First-principles data

La3NiBi [Pnma]; r2SCAN+rVV10; Bader partial charge averaged over La sites: 1.15 e; Bader partial charge averaged over Ni sites: -1.78 e; Bader partial charge averaged over Bi sites: -1.67 e
V2W6Al [C2/m]; r²SCAN; V/N: 15.2 A^3/atom
Y3PtAl5 [P-62m]; r²SCAN; plasma energy ħω_p: 3.01 eV; Fermi-surface rms average of vF: 5.13 ×10⁵ m/s; ρ·λ: 29.1 ×10⁻¹⁶ Ω m²; plasma frequency along the direction where it is lowest: 2.98 eV; largest intraband plasma frequency: 3.08 eV; product of bulk resistivity and mean free path (ρ0λ) along the optimal axis: 26.4 ×10⁻¹⁶ Ω m²
LaMgCu [C2/m]; r²SCAN; elastic stiffness C46: 3.1 GPa
LaPd4In8 [I4/mmm]; r²SCAN; abs(CQ) for Pd: 69.2 MHz; highest nuclear quadrupole resonance frequency of palladium: 20.7 MHz
Rb2MgP2Se6 [P21/c]; r2SCAN+rVV10; Rb-site Vzz: -2.29 ×10²¹ V/m²; EFG asymmetry (Rb): 0.92; abs(CQ) for Rb: 7.39 MHz; highest nuclear quadrupole resonance frequency of rubidium: 4.18 MHz; Mg-site Vzz: 0.60 ×10²¹ V/m²; EFG asymmetry (Mg): 0.17
RaAl2Br8 [P2/c]; r2SCAN+rVV10; calculated direct band gap: 4.91 eV; calculated band gap with SOC: 4.83 eV
Ti2CN [P4/mmm]; r²SCAN; bulk modulus: 282 GPa
Rb4NaCuO2Se [P4/mmm]; r2SCAN with spin–orbit coupling; spin-orbit-induced spin splitting in the valence band: 0.00 meV; valence-band spin-splitting strength αv: 0.00 eV Å; conduction band spin-splitting energy: 0.00 meV; k-linear conduction-band spin-splitting coefficient: 0.00 eV Å
Ti3Au4 [I4/mmm]; r²SCAN; bulk modulus: 160 GPa
Cr3TeBr7 [P3m1]; r2SCAN+U+rVV10; number of 4p electrons per bromine atom in filled states: 5.4; bromine 4p band centre (filled states only, valence band top at zero): -2.39 eV
PtAlIrO6 [P-31c]; r²SCAN; net magnetic moment μ: 0.22 μB per atom
Ir2Pt [P-3m1]; r²SCAN (remark: metallic, and in good metals electrons carry most of the heat); electronic thermal conductivity LσT at room temperature (Wiedemann–Franz): 92 W/m-K; K/G: 2.05; longitudinal acoustic velocity: 5.02 km/s; transverse sound velocity: 2.73 km/s; average sound velocity: 3.04 km/s; Debye temperature: 371 K; κ_min: 0.98 W/m-K
CeAuZn [Pnma]; r²SCAN; number of 3d electrons per zinc atom in filled states: 9.9; centroid of the occupied Zn 3d PDOS (EF = 0): -7.41 eV
Mg3GeN [Pm-3m]; r²SCAN; net magnetic moment μ: 0.04 μB per atom
PdPt2In2 [C2/c]; r²SCAN; reflectance at 450 nm: 44 %; reflectance at 550 nm: 54 %; reflectance at 633 nm: 60 %; reflectance at 650 nm: 61 %
La4IrCu3 [Pmm2]; r²SCAN; calculated E_gap: 0.00 eV
Zr3Ni [Pnma]; r²SCAN; ε2 at 0.5 eV excluding the intraband (Drude) term: 102; ε2 at 0.75 eV excluding the intraband (Drude) term: 66; ε2 at 1 eV excluding the intraband (Drude) term: 49; ε2 at 1.25 eV excluding the intraband (Drude) term: 39; ε2 at 1.5 eV excluding the intraband (Drude) term: 30; ε2 at 2 eV excluding the intraband (Drude) term: 24
Ca2La2N3 [C2/m]; r²SCAN; logarithmic derivative of the magnetic moment with respect to volume: -0.11; inverse volume compressibility: 73.8 GPa
K3YU2Se6 [C2/m]; r2SCAN+rVV10; electron effective mass along b: 0.44 m₀; effective electron mass at 2° to the a direction: 0.50 m₀; me* (2° from c*): 0.73 m₀
Ca2CuAu6 [P-3m1]; r²SCAN; real part of the dielectric function at 633 nm: -12; imaginary dielectric function ε2(633 nm): 13
Y8C3OS3 [R-3m]; r²SCAN; Bader partial charge averaged over Y sites: 1.74 e; Bader partial charge averaged over C sites: -2.36 e; Bader partial charge averaged over O sites: -1.54 e; Bader partial charge averaged over S sites: -1.58 e
HfZrCu2Si4 [P4mm]; r²SCAN; Hf-site Vzz: -1.04 ×10²¹ V/m²; EFG asymmetry (Hf): 0.00; abs(CQ) for Hf: 84.6 MHz; highest nuclear quadrupole resonance frequency of hafnium: 18.1 MHz; Zr-site Vzz: 0.62 ×10²¹ V/m²; EFG asymmetry (Zr): 0.00
KMo3Te3 [P63/m]; r2SCAN+rVV10; elastic stiffness C11: 42.0 GPa; elastic stiffness C12: 17.3 GPa; elastic stiffness C13: 18.4 GPa; elastic stiffness C33: 193 GPa; elastic stiffness C44: 23.7 GPa
Na2MnSe2 [Ibam]; HSE; calculated direct band gap: 3.15 eV
Ba4NiAu [C2/c]; r²SCAN; average QTAIM atomic volume of Ba: 37.5 Å^3; average QTAIM atomic volume of Ni: 42.1 Å^3; average QTAIM atomic volume of Au: 51.4 Å^3
Pd7AgSb2 [I4/mmm]; r²SCAN; V/N: 17.7 A^3/atom
C12H18BrN4O3Re [P-1]; HSE; calculated direct band gap: 4.86 eV; calculated band gap with SOC: 4.75 eV; calculated minimum direct band gap with spin-orbit coupling: 4.76 eV
Sc5Mg4Ti [P4/mmm]; r²SCAN; bulk modulus: 54 GPa
K2MgCuH5 [Cmc21]; r2SCAN shifted to the HSE06 gap; E_onset (direct absorption, α = 1/μm): 3.82 eV; calculated absorption onset relative to the band gap: 0.35 eV; E_onset (direct absorption, α = 10/μm): 3.90 eV; linear absorption coefficient (direct transitions, 589 nm): 0.00 per μm; ideal solar conversion efficiency of a 0.5 micron thick PV cell without phonon-assisted absorption: 0.2 %
ScTaC2 [R-3m]; r²SCAN; elastic stiffness C11: 506 GPa; elastic stiffness C12: 116 GPa; elastic stiffness C13: 120 GPa; elastic stiffness C33: 473 GPa; elastic stiffness C44: 187 GPa; elastic stiffness C14: 14.0 GPa
AcZnSbO5 [C2/c]; r²SCAN; effective mass of electrons at an angle of 7° to the crystallographic c axis: 0.35 m₀; electron effective mass perpendicular to that direction: 0.32 m₀